First-principles data

compound, space group, functional, G [GPa], Young modulus [GPa]
NaCdAsO4, "Pnma, No. 62", r2SCAN meta-GGA, 33, 88
Sr2EuSbO6, "P2_1/c, No. 14", r2SCAN meta-GGA, 65, 169
Y5SnS4, I4/m, r2SCAN+rVV10, 51, 128
lithium iron oxide Li3FeO3, "Pnma, No. 62", r2SCAN+U, 46, 116
yttrium zinc iodide Y4ZnI5, "C2/m, No. 12", r2SCAN+rVV10, 19, 47
Pt3Cu2, R-3m, r2SCAN meta-GGA, 77, 208
AgHg2InSe4, I-4, r2SCAN+rVV10, 12, 35
intermetallic TiMoRe2, "Fm-3m, No. 225", r2SCAN+rVV10, 150, 386
SrSbO2Cl, "Cmcm, No. 63", r2SCAN+rVV10, 31, 80
intermetallic HoRhZn, "Pnma, No. 62", r2SCAN meta-GGA, 33, 91
delafossite CuAlO2, "R-3m, No. 166", r2SCAN+rVV10, 89, 231
cubic double perovskite Ba2MgOsO6, -, r2SCAN meta-GGA, 77, 194
cesium barium iodide CsBaI3, "Pnma, No. 62", r2SCAN+rVV10, 6, 16
manganese iron silicide Mn2FeSi, "F-43m, No. 216", DFT (PBEsol), 161, 403
lutetium cobalt silicide Lu3Co2Si3, "Cmcm, No. 63", r2SCAN meta-GGA, 84, 203
yttrium bismuth oxide YBi3O6, "R-3, No. 148", r2SCAN meta-GGA, 33, 82
intermetallic Fe5Ir7, "Cmmm, No. 65", r2SCAN meta-GGA, 135, 347
Na2Fe2Ge2N, "C2/m, No. 12", r2SCAN meta-GGA, 33, 83
barium tantalum oxide Ba8Ta7O24, "P-3m1, No. 164", r2SCAN meta-GGA, 77, 197
SbSeI, "Pnma, No. 62", r2SCAN+rVV10, 11, 28
ordered Ga0.25Al0.75P, "P-43m, No. 215", r2SCAN meta-GGA, 53, 133
Ti3GeN2, P63/mmc, r2SCAN meta-GGA, 124, 311
Ac2S3, Pnma, r2SCAN meta-GGA, 32, 83
barium strontium vanadium oxide Ba2SrV2O8, "R3m, No. 160", r2SCAN meta-GGA, 32, 84
intermetallic Fe7Al3, "C2/m, No. 12", r2SCAN meta-GGA, 59, 157
Zn2GeTe4, "I-42m, No. 121", r2SCAN meta-GGA, 19, 48
AgAsS, "Pnma, No. 62", r2SCAN+rVV10, 10, 29
titanium nickel arsenide TiNiAs, "Pnma, No. 62", r2SCAN meta-GGA, 72, 191
intermetallic Ta3Mo, "Immm, No. 71", r2SCAN meta-GGA, 72, 194
BaNiO2, Cmcm, r2SCAN+U, 31, 83
KSr2Si4O10F, "P2_1/c, No. 14", r2SCAN meta-GGA, 26, 69
Ag8Cu8Hg7CoGe8S32, "I-4, No. 82", r2SCAN meta-GGA, 22, 60